Simulation summary

the study of doping limits (r2SCAN+rVV10, against HSE06's band edges) predicts that AgMg2InTe4 (I-42m, #121) has a p-type doping limit above the valence-band top of 0.66 eV and a n-type doping limit below the conduction-band bottom of 0.52 eV.